Within HSE06 hybrid DFT, a neutral Sc vacancy in ScNi2Zn (space group P4/mmm) (32-atom cell) is found to have a density of states N(E) averaged over approximately EF ± 0.4 eV of 0.308 states/eV per atom. Within vdW-DF3-opt1, Zn on the In site (Zn_In) in Ca5In2 (space group C2/c, No. 15) (1 of 8 replaced) is found to have a density of states N(E) averaged over approximately EF ± 0.4 eV of 0.745 states/eV per atom. Cr2AgS4 (space group I41/amd, No. 141) was studied in rMS-RPBEl, where its density of states N(E) averaged over approximately EF ± 0.4 eV equals 0.369 states/eV per atom, its DOS spin polarization near EF equals 63.73 % and its largest local magnetic moment (spin contribution) equals 2.866 μB. Within HSE06 hybrid DFT, Sb on the Sn site (Sb_Sn) in Zr5Sn3 (space group P63/mcm, No. 193) (1 of 12 replaced) is found to have a density of states N(E) averaged over approximately EF ± 0.4 eV of 0.464 states/eV per atom.